Computed values

Compound & Symmetry & Theory & Result \\
\hline
Cu7S3Cl4 & P3m1 & r2SCAN meta-GGA & theoretical density 4.33 g/cm3; energy relative to the most stable decomposition products 9 meV per atom; cohesive energy of the solid 3.43 eV/atom; total density of states (TDOS) at E_F 0.65 per eV per atom \\
ordered AsTe0.5S0.5 & Imm2 & r2SCAN+rVV10 & theoretical density 4.75 g/cm3; energy relative to the most stable decomposition products 96 meV per atom; cohesive energy of the solid 2.91 eV/atom; total density of states (TDOS) at E_F 0.01 per eV per atom \\
yttrium sulfide & Pnma & r2SCAN+rVV10 & bulk modulus B 87 GPa \\
SrZnSb2 & Pnma & r2SCAN+rVV10 & shear modulus of elasticity 24 GPa; Young modulus 60 GPa \\